Simulation summary

We ran r2SCAN on Mg2CdZnTe4 [Cm] (+0.75% uniaxial strain along [010]) and found that its maximum first-shell Te–neighbour separation r_max is 2.839 Å and its average transverse strain is -0.240 %.
We ran HSE06 on AgInO8Te2 [C2/m] and found that its maximum first-shell Te–neighbour separation r_max is 1.822 Å.
We ran HSE06 on ordered Cd0.5Zn0.5Te [Pmm2] (-1% equibiaxial strain in (001)) and found that its maximum first-shell Te–neighbour separation r_max is 2.818 Å and its relative change in the (001) interplanar spacing is 1.157 %.
When In2Te5 [C2/m] (uniaxial strain ε = +0.75% along [010]) is calculated with r2SCAN+D3(BJ), the maximum first-shell Te–neighbour separation r_max is 3.048 Å and the average transverse strain is -0.262 %.
We ran r2SCAN on CuRhTe4 [P2/m] (under 8 GPa) and found that its maximum first-shell Te–neighbour separation r_max is 2.919 Å and its relative volume change is -14.26 %.
When ordered Mg0.5Cd0.5S0.5Te0.5 [Pmm2] (-4.5% equibiaxial strain in (001)) is calculated with r2SCAN, the maximum first-shell Te–neighbour separation r_max is 2.774 Å and the relative change in the (001) interplanar spacing is 6.290 %.
When PtTe5 [Cmmm] is calculated with r2SCAN+rVV10, the maximum first-shell Te–neighbour separation r_max is 3.536 Å.
When ordered ZnS0.25Se0.5Te0.25 [Pmm2] is calculated with HSE06, the maximum first-shell Te–neighbour separation r_max is 2.611 Å.
We ran PBEsol on STe [P1] (-2% equibiaxial strain in (001)) and found that its maximum first-shell Te–neighbour separation r_max is 2.575 Å and its relative change in the (001) interplanar spacing is 1.327 %.
We ran r2SCAN on HfSc2Te4 [Cmmm] (+1% equibiaxial strain in (001)) and found that its maximum first-shell Te–neighbour separation r_max is 2.961 Å and its relative change in the (001) interplanar spacing is -0.499 %.
We ran r2SCAN+D3(BJ) on MoTe6V2 [C2/m] (uniaxial strain ε = -1.5% along [010]) and found that its maximum first-shell Te–neighbour separation r_max is 2.833 Å and its average transverse strain is 0.333 %.
When BeMg3S2SeTe [Cm] (uniaxial strain ε = -0.8% along [010]) is calculated with r2SCAN, the maximum first-shell Te–neighbour separation r_max is 2.791 Å and the average transverse strain is 0.249 %.
When ordered PbSe0.8Te0.2 [C2/m] (uniaxial strain ε = +1.5% along [001]) is calculated with HSE06, the maximum first-shell Te–neighbour separation r_max is 3.226 Å and the average transverse strain is -0.484 %.
When Zn6Te5S [Cm] (+1% biaxial strain in the (001) plane) is calculated with r2SCAN+D3(BJ), the maximum first-shell Te–neighbour separation r_max is 2.826 Å and the relative change in the (001) interplanar spacing is -0.676 %.
When Cu2Ga2SeTe3 [C2] (-2.4% biaxial strain in the (001) plane) is calculated with HSE06, the maximum first-shell Te–neighbour separation r_max is 2.632 Å and the relative change in the (001) interplanar spacing is 2.165 %.
We ran r2SCAN on ordered Cd0.25Mg0.75S0.5Te0.5 [Pm] (-0.75% equibiaxial strain in (001)) and found that its maximum first-shell Te–neighbour separation r_max is 2.802 Å and its relative change in the (001) interplanar spacing is 0.555 %.